[r²SCAN+rVV10] van der Waals heterostructure of monolayer HfS2 on polar monolayer Ga2S3 (α-In2Se3 structure), 1×1 on 1×1 cells, the polar layer strained to fit, as the polar layer's dipole switches from away from HfS2 to toward it (remark: not checked against measurements): energy change per unit area = 0.51 meV/Å², change in the vacuum electrostatic potential offset V_top − V_bottom = 3.081 V, ΔVBO (HfS2 VBM − polar-layer VBM) = -1.509 eV, change in the atom-averaged electrostatic potential difference V(HfS2) − V(polar layer) = 1.517 V
[r²SCAN+rVV10] monolayer MoSe2 on a polar monolayer of α-In2Se3-type Ga2Se3, 2×2 on √3×√3 cells, rotated by 30°, the polar layer strained to fit, as the polar layer's dipole switches from away from MoSe2 to toward it (remark: not checked against measurements): energy change per unit area = 0.88 meV/Å², change in the vacuum electrostatic potential offset V_top − V_bottom = 2.416 V, ΔVBO (MoSe2 VBM − polar-layer VBM) = -1.175 eV, change in the atom-averaged electrostatic potential difference V(MoSe2) − V(polar layer) = 1.166 V
[r²SCAN+rVV10] monolayer ZrSe2 on a polar monolayer of α-In2Se3-type In2S3, 1×1 on 1×1 cells, the polar layer strained to fit, as the polar layer's dipole switches from away from ZrSe2 to toward it (remark: not checked against measurements): energy change per unit area = 0.60 meV/Å², ΔVBO (ZrSe2 VBM − polar-layer VBM) = -1.635 eV, change in the atom-averaged electrostatic potential difference V(ZrSe2) − V(polar layer) = 1.601 V
[r²SCAN+rVV10] monolayer MoSe2 on a polar monolayer of α-In2Se3-type In2S3, 2×2 on √3×√3 cells, rotated by 30°, the polar layer strained to fit, as the polar layer's dipole switches from away from MoSe2 to toward it (remark: not checked against measurements; rough, as the gap is nearly or fully closed): energy change per unit area = 0.73 meV/Å², change in the conduction band discontinuity ΔE_c (MoSe2 minus polar layer) = -1.484 eV, change in the atom-averaged electrostatic potential difference V(MoSe2) − V(polar layer) = 1.509 V
[rev-vdW-DF2] SnS2 monolayer on a polar CuInP2Se6 monolayer, √3×√3 on 1×1 cells, rotated by 30°, the polar layer strained to fit, as the polar layer's dipole switches from away from SnS2 to toward it (remark: not checked against measurements): energy change per unit area = -0.55 meV/Å², change in the vacuum electrostatic potential offset V_top − V_bottom = 0.566 V, ΔVBO (SnS2 VBM − polar-layer VBM) = -0.250 eV, change in the atom-averaged electrostatic potential difference V(SnS2) − V(polar layer) = 0.250 V
[HSE06-D3(BJ) on r²SCAN+rVV10 geometries] van der Waals heterostructure of monolayer SnSe2 on polar monolayer Ga2Se3 (α-In2Se3 structure), 1×1 on 1×1 cells, the polar layer strained to fit, as the polar layer's dipole switches from away from SnSe2 to toward it (remark: not checked against measurements): energy change per unit area = 1.33 meV/Å²
[HSE06-D3(BJ) on r²SCAN+rVV10 geometries] monolayer BN on a polar monolayer of α-In2Se3-type In2Te3, √3×√3 on 1×1 cells, rotated by 30°, the polar layer strained to fit, as the polar layer's dipole switches from away from BN to toward it (remark: not checked against measurements): energy change per unit area = 0.34 meV/Å², change in the vacuum electrostatic potential offset V_top − V_bottom = 2.038 V
[rev-vdW-DF2] WS2 monolayer on a polar CuBiP2S6 monolayer, 2×2 on 1×1 cells, the polar layer strained to fit, as the polar layer's dipole switches from away from WS2 to toward it (remark: not checked against measurements): energy change per unit area = -1.10 meV/Å², change in the vacuum electrostatic potential offset V_top − V_bottom = 0.535 V, change in the conduction band discontinuity ΔE_c (WS2 minus polar layer) = -0.246 eV, change in the atom-averaged electrostatic potential difference V(WS2) − V(polar layer) = 0.272 V
[optB86b-vdW] monolayer WSe2 on a polar monolayer of α-In2Se3-type Ga2Se3, 2×2 on √3×√3 cells, rotated by 30°, the polar layer strained to fit, as the polar layer's dipole switches from away from WSe2 to toward it (remark: not checked against measurements): energy change per unit area = 1.08 meV/Å², ΔVBO (WSe2 VBM − polar-layer VBM) = -0.980 eV, change in the atom-averaged electrostatic potential difference V(WSe2) − V(polar layer) = 0.966 V
[HSE06-D3(BJ) on r²SCAN+rVV10 geometries] monolayer PtS2 on a polar monolayer of CuInP2S6, √3×√3 on 1×1 cells, rotated by 30°, the polar layer strained to fit, as the polar layer's dipole switches from away from PtS2 to toward it (remark: not checked against measurements; probably too large, from the D3 term): energy change per unit area = -4.95 meV/Å²
[rev-vdW-DF2] monolayer WS2 on a polar monolayer of CuGaP2Se6, 2×2 on 1×1 cells, the polar layer strained to fit, as the polar layer's dipole switches from away from WS2 to toward it (remark: not checked against measurements): energy change per unit area = -1.58 meV/Å², change in the vacuum electrostatic potential offset V_top − V_bottom = 0.577 V, ΔVBO (WS2 VBM − polar-layer VBM) = -0.230 eV, change in the conduction band discontinuity ΔE_c (WS2 minus polar layer) = -0.298 eV, change in the atom-averaged electrostatic potential difference V(WS2) − V(polar layer) = 0.249 V
[HSE06-D3(BJ) on r²SCAN+rVV10 geometries] van der Waals heterostructure of monolayer GaSe on polar monolayer Ga2Se3 (α-In2Se3 structure), 1×1 on 1×1 cells, the polar layer strained to fit, as the polar layer's dipole switches from away from GaSe to toward it (remark: not checked against measurements): energy change per unit area = 1.11 meV/Å², change in the vacuum electrostatic potential offset V_top − V_bottom = 2.643 V